First-principles data

CdTe(100) on a CaHI(001) substrate / r2SCAN+rVV10 with HSE06 band edges / E$_v$(film) - E$_v$(substrate) 1.69 eV / E$_c$(film) - E$_c$(substrate) -0.93 eV
film of hexagonal BN(0001) on CeO$_2$(111) / r2SCAN+rVV10 / ideal work of separation (W$_{sep}$) 0.38 J/m² / minimum distance across the interface d$_{min}$ 1.55 Å / potential step due to the interface dipole 0.74 eV
Pm-3m NiAl(110) on Fm-3m MnO(100) / r2SCAN+rVV10 / minimum distance across the interface d$_{min}$ 1.88 Å / potential step due to the interface dipole 1.47 eV
film of LaOS(110) on trigonal La$_2$O$_3$(01$\bar{1}$1) / r2SCAN+rVV10 / ideal work of separation (W$_{sep}$) 0.91 J/m² / minimum distance across the interface d$_{min}$ 2.31 Å / potential step due to the interface dipole -0.23 eV
Hf$_3$Ge(100)/ZnO(11$\bar{2}$0) stack / r2SCAN+rVV10 with HSE06 band edges (remark: this method failed a lab check: a barrier's change between two metals on one substrate) / n-type Schottky barrier 0.02 eV / p-type Schottky barrier 2.50 eV
film of Ta$_2$C(0001) on hexagonal BN(0001) / r2SCAN+rVV10 (remark: this method failed a lab check: work of separation) / ideal work of separation (W$_{sep}$) 0.80 J/m²
P-4m2 InGaAs2(112) [zincblende (110)] on Cmcm InVO4(001) / r2SCAN+rVV10 / ideal work of separation (W$_{sep}$) 1.02 J/m² / minimum distance across the interface d$_{min}$ 1.81 Å / potential step due to the interface dipole -0.11 eV
AuSn(10$\bar{1}$0)/Gd$_2$Ti$_2$O$_7$(110) stack / r2SCAN+rVV10 with HSE06 band edges (remark: this method failed a lab check: a barrier's change between two metals on one substrate; 4f levels left out) / n-type Schottky barrier 0.65 eV / p-type Schottky barrier 3.84 eV
CuCl(110) on a Ga$_2$AsP(112) [zincblende (110)] substrate, fit 2 / r2SCAN+rVV10 with HSE06 band edges (remark: not checked against measurements) / E$_v$(film) - E$_v$(substrate) -0.49 eV / E$_c$(film) - E$_c$(substrate) 0.12 eV
ScB$_2$(0001)/SrTa$_4$O$_{11}$(10$\bar{1}$2) stack / r2SCAN+rVV10 with HSE06 band edges (remark: this method failed a lab check: a barrier's change between two metals on one substrate) / n-type Schottky barrier 0.39 eV / p-type Schottky barrier 4.52 eV
a-TaYO$_4$/4H-SiC / dielectric-dependent PBE0 (remark: a learned potential made the glass) / calculated E$_g$ (insulator) 5.929 eV
crystalline W$_3$Ir electrode on a-ZrO$_2$ / DFT-r2SCAN (remark: a learned potential made the glass; this method failed its lab check) / effective work function 4.036 eV
amorphous SiO$_2$/largely crystalline HfO$_2$ with a mixed oxide layer of 75% Zr and 25% Hg / DFT-r2SCAN (remark: a learned potential made the glass) / Vth change -0.465 V / thickness increment Δt 2.639 Å / E$_{form}$ per cation w.r.t. crystalline oxide 0.299 eV
CoNb on amorphous ZrO2 / DFT-r2SCAN (remark: a learned potential made the glass) / metal work function after separation from the dielectric 3.923 eV / unrelaxed work of separation 3.003 J/m²
monolayer MoSSe (Se side down) on Ni(111) / r2SCAN+rVV10 with HSE06 band edges (remark: this method failed a lab check: a barrier's change between two contacts, against spectra) / n-type Schottky barrier 0.926 eV / p-type Schottky barrier 1.021 eV
P in place of Ge at the interface of NiGe(010) on Ge(001), 1.55×10¹⁴ per cm² / DFT-HSE06 (remark: a lone dopant may differ; an idealized interface; the same calculation in r2SCAN failed its lab check) / electron SBH 0.63 eV / p-type Schottky barrier height 0.12 eV
MnSb electrode on a-Al$_2$O$_3$ / r2SCAN with HSE06 band edges (remark: a learned potential made the glass; doubtful) / p-type Schottky barrier 3.558 eV
P212121 ZnO2H2(001) on P63mc AlN(10-10) / r2SCAN+rVV10 / ideal work of separation (W$_{sep}$) 2.20 J/m² / minimum distance across the interface d$_{min}$ 1.81 Å / potential step due to the interface dipole 1.30 eV
Zn0.875Cd0.125Te/Al0.625Ga0.375Sb on InAs(110) / HSE06+SOC (remark: this method failed a lab check: barrier for electrons) / E$_c$(second layer) - E$_c$(first layer) -0.076 eV
film of LaZn(111) on Cu$_3$Al(100) / r2SCAN+rVV10 / ideal work of separation (W$_{sep}$) 2.48 J/m² / minimum distance across the interface d$_{min}$ 2.42 Å / contact potential difference Φ(film) − Φ(substrate) -1.33 eV
film of monoclinic MoO$_2$(010) on monoclinic Ga$_2$O$_3$(100) / r2SCAN+rVV10 / minimum distance across the interface d$_{min}$ 2.45 Å / potential step due to the interface dipole -0.24 eV
interface between ZrH and GaSb(100) / r2SCAN with HSE06 band edges (remark: this method failed its lab check) / n-type Schottky barrier 0.44 eV / p-type Schottky barrier 0.10 eV
interface between Tl and CdS(0001) / r2SCAN with HSE06 band edges (remark: this method failed a lab check: a barrier's change between two contacts on one III–V crystal; this method failed a lab check: a barrier's change between two nitrides or other such compounds on Si or Ge) / n-type Schottky barrier -0.49 eV / p-type Schottky barrier 2.65 eV
Pm-3m MgAg(100) on P-6m2 TaN(10-10) / r2SCAN+rVV10 / ideal work of separation (W$_{sep}$) 1.87 J/m² / minimum distance across the interface d$_{min}$ 2.13 Å / contact potential difference Φ(film) − Φ(substrate) -1.98 eV